* Ti6TaZn5 intermetallic (space group Immm, no. 71): r²SCAN net moment 0.0 μB/atom
* nickel gallium boride Ni5GaB (space group P4/mmm, no. 123): r²SCAN net moment 0.2 μB/atom